Calculated properties

* Cs2PbBr4 (C2/m): r2SCAN (remark: doubtful) mean electron effective mass 0.69 m_e
* V3N2 (R-3c): PBEsol bulk modulus 304 GPa